| crystal | space group | system | functional | remark | result |
|---|---|---|---|---|---|
| O2Si | C2, monoclinic | (001) in-plane biaxial strain of +1.5% | DFT (PBE) | - | E_strained − E_unstrained 2.650 meV per atom; average in-plane normal stress (+ tensile, − compressive) 1.800 GPa |
| NiAs-type MoN | P63/mmc, hexagonal | [0001], [11-20] shear strain component = +4.5% | MACE-MPA-0 (machine-learned potential) | - | E_strained − E_unstrained 12.26 meV per atom; shear stress 8.735 GPa |
| AgLaOS | P3m1, trigonal | [1-100], [0001] shear strain component = +4.5% | PET-OMat-S (machine-learned potential) | - | E_strained − E_unstrained 1.194 meV per atom; shear stress 0.391 GPa |
| HfO6SnSr2 | I4/m, tetragonal | (001) in-plane biaxial strain of -3% | PET-OMat-S (machine-learned potential) | - | E_strained − E_unstrained 22.38 meV per atom; average in-plane normal stress (+ tensile, − compressive) -9.012 GPa |
| Hf5S6Se2Te2 | Cm, monoclinic | +2% axial strain in the [100] direction | PBE+D3(BJ) | - | E_strained − E_unstrained 0.809 meV per atom; σ_uniaxial (tensile > 0) 0.566 GPa |
| Al4Ga3InN8 | Cm, monoclinic | +1.5% [001] uniaxial strain, lateral dimensions fixed | PET-OMAD-S (machine-learned potential) | - | E_strained − E_unstrained 2.522 meV per atom; σ_uniaxial (tensile > 0) 4.698 GPa |
| Fe2Mn | Cmme, orthorhombic | +2.4% equibiaxial strain in (100), other strain components zero | MEAM (force field) | - | E_strained − E_unstrained 13.99 meV per atom; average in-plane normal stress (+ tensile, − compressive) 7.386 GPa |
| MoSe4Ti | P-6m2, hexagonal | -0.75% axial strain in the [0001] direction | PBE+D3(BJ) | - | E_strained − E_unstrained 0.211 meV per atom; σ_uniaxial (tensile > 0) -0.440 GPa |
| rutile O2Ti | - | +2% [100] uniaxial strain, lateral dimensions fixed | CHGNet 0.3.0 (machine-learned potential) | - | E_strained − E_unstrained 3.505 meV per atom; σ_uniaxial (tensile > 0) 5.223 GPa |
| Hg6SeTe6Zn | R3m, rhombohedral | +2% axial strain in the [0001] direction | optB88-vdW | - | E_strained − E_unstrained 2.329 meV per atom; σ_uniaxial (tensile > 0) 1.074 GPa |
| S3SeW2 | - | nanosheet, uniaxially strained in-plane by +1%, normal to a shortest lattice vector | DFT (PBEsol) | - | E_strained − E_unstrained 1.160 meV per atom; uniaxial stress as force per unit width (positive for tension) 1.379 N/m |
| BaO6SnSrZr | F-43m, cubic | (001) in-plane biaxial strain of +1.2% | rigid-ion Morse (force field) | - | E_strained − E_unstrained 4.329 meV per atom; average in-plane normal stress (+ tensile, − compressive) 3.971 GPa |
| MgO2Zn | Pmn21, orthorhombic | +2% equibiaxial strain in (001), other strain components zero | rigid-ion Morse (force field) | - | E_strained − E_unstrained 8.893 meV per atom; average in-plane normal stress (+ tensile, − compressive) 5.740 GPa |
| 24R-CSi | - | +1.5% [11-20] uniaxial strain, lateral dimensions fixed | DFT (PBE) | - | E_strained − E_unstrained 3.322 meV per atom; σ_uniaxial (tensile > 0) 6.951 GPa |
| Co4NiPd3 | Amm2, orthorhombic | (001) in-plane biaxial strain of -2% | EAM (force field) | - | E_strained − E_unstrained 7.406 meV per atom; average in-plane normal stress (+ tensile, − compressive) -4.596 GPa |
| AlCo2Cu2 | Imm2, orthorhombic | -0.5% axial strain in the [100] direction | EAM (force field) | doubtful: it relaxed to a cell whose proportions differ from the given one's by over 8% | E_strained − E_unstrained 0.094 meV per atom; σ_uniaxial (tensile > 0) -0.497 GPa |
| Zn4S2SeTe | Pmm2 | -3% biaxial strain in the (010) plane | Stillinger-Weber (force field) | - | E_strained − E_unstrained 19.78 meV per atom; average in-plane normal stress (+ tensile, − compressive) -4.755 GPa |
| Cd4SSe2Te | Cm, monoclinic | -2% axial strain in the [010] direction | Stillinger-Weber (force field) | - | E_strained − E_unstrained 2.550 meV per atom; σ_uniaxial (tensile > 0) -1.458 GPa |
| AlFe | Pm-3m, cubic | (110) in-plane biaxial strain of +2% | MACE-MPA-0 (machine-learned potential) | - | E_strained − E_unstrained 8.474 meV per atom; average in-plane normal stress (+ tensile, − compressive) 5.403 GPa |
| MoNbSi8W2 | P2/m, monoclinic | (010) in-plane biaxial strain of -0.5% | PET-OMAD-S (machine-learned potential) | - | E_strained − E_unstrained 1.003 meV per atom; average in-plane normal stress (+ tensile, − compressive) -2.281 GPa |
| CdSnTe4Tl2 | I-42m, tetragonal | +1.5% axial strain in the [110] direction | MACE-MPA-0 (machine-learned potential) | - | E_strained − E_unstrained 0.536 meV per atom; σ_uniaxial (tensile > 0) 0.323 GPa |
| Ge2Pt6Si | P-6, hexagonal | -2.4% equibiaxial strain in (11-20), other strain components zero | r2SCAN meta-GGA | doubtful | E_strained − E_unstrained 24.32 meV per atom |
| HTaV | Cm, monoclinic | (001) in-plane biaxial strain of +1% | MACE-MPA-0 (machine-learned potential) | - | E_strained − E_unstrained 1.533 meV per atom; average in-plane normal stress (+ tensile, − compressive) 2.140 GPa |
| In2N5Sc3 | R-3m, rhombohedral | -3.6% axial strain in the [0001] direction | PET-OMat-S+D3(BJ) (machine-learned potential) | - | E_strained − E_unstrained 14.79 meV per atom; σ_uniaxial (tensile > 0) -11.27 GPa |
| Al3C5Zr3 | P63/mmc, hexagonal | (10-10) in-plane biaxial strain of -4.5% | PET-OMat-S (machine-learned potential) | - | E_strained − E_unstrained 70.00 meV per atom; average in-plane normal stress (+ tensile, − compressive) -21.78 GPa |
| Au3In4Sn2 | P-3m1, trigonal | +2.25% axial strain in the [0001] direction | PET-OMat-S (machine-learned potential) | - | E_strained − E_unstrained 1.421 meV per atom; σ_uniaxial (tensile > 0) 0.795 GPa |
| CSi2N4 | P21/m | +1% uniaxial strain along [010] | MACE-MPA-0 (machine-learned potential) | - | E_strained − E_unstrained 1.110 meV per atom; σ_uniaxial (tensile > 0) 3.867 GPa |
| Mg3Zn5O8 | Pm | +2% uniaxial strain along [001] | PET-OMAD-S+D3(BJ) (machine-learned potential) | - | E_strained − E_unstrained 1.438 meV per atom; σ_uniaxial (tensile > 0) 2.078 GPa |
| BaO6Ru2Sr | Amm2, orthorhombic | [001], [010] shear strain component = +1.5% | SevenNet-0 (machine-learned potential) | - | E_strained − E_unstrained 0.449 meV per atom; shear stress 0.732 GPa |
| GaIn6Sb7 | R3m, rhombohedral | +1.6% equibiaxial strain in (0001), other strain components zero | DFT (PBE) | - | E_strained − E_unstrained 4.954 meV per atom; average in-plane normal stress (+ tensile, − compressive) 1.342 GPa |
| InN4Sc3 | P-43m, cubic | (111) in-plane biaxial strain of +1% | PET-OMat-S+D3(BJ) (machine-learned potential) | - | E_strained − E_unstrained 2.130 meV per atom; average in-plane normal stress (+ tensile, − compressive) 2.292 GPa |
| NbO10Ta3 | Pm, monoclinic | +1.6% equibiaxial strain in (001), other strain components zero | PET-MAD-S 1.6 (machine-learned potential) | - | E_strained − E_unstrained 7.804 meV per atom; average in-plane normal stress (+ tensile, − compressive) 5.406 GPa |